DFT results

1. ordered Sc0.25In0.25Ga0.5N (#10), [001] axis strained uniaxially by +2%: GLLB-SC calculated E_gap 1.75 eV